Compound, Case, Functional, Remark, O 1s XPS chemical shift relative to the defect-free host [eV], Initial-state contribution to the O 1s core-level shift relative to the perfect crystal [eV], Final-state term of the O 1s CLS (referenced to the defect-free bulk) [eV]
α-aluminium oxide, "nearest-neighbor Si_Al–H_i pair, charge 0, atom: O with 3 Al at 1.74 to 1.82 Å and 1 O at 2.27 Å, 1.8 Å from the defect", r2SCAN ΔSCF, such values missed their lab check, -1.78, -1.89, 0.11